Relaxed structures from a DFT study of atomic C adsorbed on Mo(110) precovered with 6.2 I per nm²

They can include metastable forms and reference structures, such as a clean host or a free molecule. Learned potentials proposed many of the starting structures, and made any amorphous part.

A slab (CI7Mo64), relaxed in rev-vdW-DF2 with the first 32 atoms held:
72
Lattice="10.9074 0 0 -3.6358 10.2836 0 0 0 22.5" pbc="T T F"
Mo 0 0 6
Mo 2.727 0 6
Mo 5.454 0 6
Mo 8.181 0 6
Mo -0.909 2.571 6
Mo 1.818 2.571 6
Mo 4.545 2.571 6
Mo 7.272 2.571 6
Mo -1.818 5.142 6
Mo 0.909 5.142 6
Mo 3.636 5.142 6
Mo 6.363 5.142 6
Mo -2.727 7.713 6
Mo 0 7.713 6
Mo 2.727 7.713 6
Mo 5.454 7.713 6
Mo 0.909 1.285 8.226
Mo 3.636 1.285 8.226
Mo 6.363 1.285 8.226
Mo 9.089 1.285 8.226
Mo 0 3.856 8.226
Mo 2.727 3.856 8.226
Mo 5.454 3.856 8.226
Mo 8.181 3.856 8.226
Mo -0.909 6.427 8.226
Mo 1.818 6.427 8.226
Mo 4.545 6.427 8.226
Mo 7.272 6.427 8.226
Mo -1.818 8.998 8.226
Mo 0.909 8.998 8.226
Mo 3.636 8.998 8.226
Mo 6.363 8.998 8.226
Mo 2.708 0.001 10.41
Mo 1.836 2.585 10.432
Mo 4.566 2.557 10.449
Mo 6.351 5.161 10.441
Mo 2.712 7.681 10.42
Mo 0.016 0.006 10.467
Mo 8.193 0.001 10.518
Mo -0.9 2.578 10.475
Mo 7.276 2.583 10.486
Mo 0.914 5.129 10.456
Mo 3.637 5.131 10.463
Mo -1.822 5.155 10.455
Mo -0.021 7.711 10.48
Mo 5.445 7.701 10.453
Mo 8.17 7.731 10.491
Mo 1.806 10.267 10.486
Mo 2.783 3.807 12.544
Mo 1.062 1.263 12.557
Mo 6.462 1.253 12.568
Mo 8.086 3.979 12.577
Mo -0.877 6.382 12.584
Mo 4.552 6.389 12.576
Mo 3.409 8.69 12.644
Mo 0.727 9.053 12.593
Mo 6.282 9.099 12.569
Mo 3.669 1.294 12.658
Mo 5.477 3.831 12.744
Mo 7.258 6.46 12.728
Mo 9.347 1.614 12.819
Mo 0.029 3.933 12.751
Mo 1.767 6.37 12.77
Mo -1.868 8.988 12.774
C 8.17 0.019 12.882
I 0.139 0.051 14.923
I 5.122 1.925 14.976
I 1.745 4.489 15.003
I 5.57 5.772 15.043
I 1.978 8.281 14.992
I 9.031 3.281 15.072
I -1.738 7.148 15.058

A slab (CI7Mo64), relaxed in rev-vdW-DF2 with the first 32 atoms held:
72
Lattice="10.9074 0 0 -3.6358 10.2836 0 0 0 22.5" pbc="T T F"
Mo 0 0 6
Mo 2.727 0 6
Mo 5.454 0 6
Mo 8.181 0 6
Mo -0.909 2.571 6
Mo 1.818 2.571 6
Mo 4.545 2.571 6
Mo 7.272 2.571 6
Mo -1.818 5.142 6
Mo 0.909 5.142 6
Mo 3.636 5.142 6
Mo 6.363 5.142 6
Mo -2.727 7.713 6
Mo 0 7.713 6
Mo 2.727 7.713 6
Mo 5.454 7.713 6
Mo 0.909 1.285 8.226
Mo 3.636 1.285 8.226
Mo 6.363 1.285 8.226
Mo 9.089 1.285 8.226
Mo 0 3.856 8.226
Mo 2.727 3.856 8.226
Mo 5.454 3.856 8.226
Mo 8.181 3.856 8.226
Mo -0.909 6.427 8.226
Mo 1.818 6.427 8.226
Mo 4.545 6.427 8.226
Mo 7.272 6.427 8.226
Mo -1.818 8.998 8.226
Mo 0.909 8.998 8.226
Mo 3.636 8.998 8.226
Mo 6.363 8.998 8.226
Mo 2.706 0.011 10.44
Mo -0.886 2.6 10.419
Mo 0.922 5.133 10.448
Mo 6.346 5.159 10.441
Mo 2.709 7.683 10.42
Mo 1.831 2.571 10.46
Mo 4.572 2.552 10.462
Mo 7.276 2.59 10.491
Mo 3.641 5.131 10.461
Mo -1.824 5.162 10.473
Mo -0.02 7.712 10.473
Mo 5.461 7.71 10.478
Mo 8.176 7.716 10.479
Mo -3.63 10.279 10.478
Mo 1.802 10.273 10.491
Mo 4.549 10.282 10.479
Mo 2.806 3.801 12.529
Mo 6.461 1.216 12.555
Mo 0.942 1.302 12.57
Mo 8.086 3.997 12.594
Mo -0.849 6.385 12.585
Mo 4.54 6.391 12.57
Mo 0.745 9.041 12.594
Mo 6.272 9.061 12.574
Mo 9.297 1.594 12.665
Mo 3.415 8.7 12.664
Mo 3.676 1.261 12.761
Mo 5.489 3.828 12.758
Mo 0.032 3.917 12.771
Mo 1.771 6.379 12.773
Mo 7.251 6.466 12.76
Mo -1.857 9.005 12.76
C 4.568 10.268 13.005
I 5.372 1.988 14.993
I 9.193 3.107 15.011
I 1.773 4.531 14.978
I -1.87 7.108 15.015
I 1.954 8.295 15.01
I 1.814 0.576 15.058
I 5.515 5.811 15.059

A slab (I7Mo64), relaxed in rev-vdW-DF2 with the first 32 atoms held:
71
Lattice="10.9074 0 0 -3.6358 10.2836 0 0 0 22.5" pbc="T T F"
Mo 0 0 6
Mo 2.727 0 6
Mo 5.454 0 6
Mo 8.181 0 6
Mo -0.909 2.571 6
Mo 1.818 2.571 6
Mo 4.545 2.571 6
Mo 7.272 2.571 6
Mo -1.818 5.142 6
Mo 0.909 5.142 6
Mo 3.636 5.142 6
Mo 6.363 5.142 6
Mo -2.727 7.713 6
Mo 0 7.713 6
Mo 2.727 7.713 6
Mo 5.454 7.713 6
Mo 0.909 1.285 8.226
Mo 3.636 1.285 8.226
Mo 6.363 1.285 8.226
Mo 9.089 1.285 8.226
Mo 0 3.856 8.226
Mo 2.727 3.856 8.226
Mo 5.454 3.856 8.226
Mo 8.181 3.856 8.226
Mo -0.909 6.427 8.226
Mo 1.818 6.427 8.226
Mo 4.545 6.427 8.226
Mo 7.272 6.427 8.226
Mo -1.818 8.998 8.226
Mo 0.909 8.998 8.226
Mo 3.636 8.998 8.226
Mo 6.363 8.998 8.226
Mo 2.709 0 10.425
Mo 8.199 -0.001 10.425
Mo 1.82 2.583 10.435
Mo 5.452 7.699 10.437
Mo -0.001 0 10.454
Mo 5.454 0.001 10.477
Mo 4.544 2.565 10.454
Mo 7.27 2.565 10.483
Mo 9.988 2.566 10.485
Mo -1.818 5.143 10.455
Mo 0.916 5.131 10.461
Mo 3.635 5.142 10.472
Mo 6.355 5.152 10.461
Mo -2.717 7.717 10.487
Mo 0.004 7.72 10.483
Mo 2.728 7.719 10.454
Mo 0.974 1.26 12.547
Mo 6.297 9.026 12.548
Mo 6.458 1.238 12.577
Mo 3.614 1.302 12.639
Mo 2.749 3.834 12.565
Mo 8.138 3.911 12.575
Mo -0.862 6.374 12.574
Mo 4.522 6.45 12.566
Mo 0.814 9.047 12.577
Mo 3.658 8.982 12.64
Mo -0.013 3.863 12.708
Mo 5.443 3.854 12.74
Mo 1.829 6.43 12.745
Mo 7.288 6.419 12.715
Mo 9.099 1.309 12.759
Mo -1.827 8.976 12.756
I 0.002 0.001 14.87
I 5.08 1.922 14.942
I 2.189 8.359 14.943
I 1.661 4.539 14.997
I 5.609 5.741 14.995
I 8.93 3.103 15.069
I -1.671 7.173 15.064
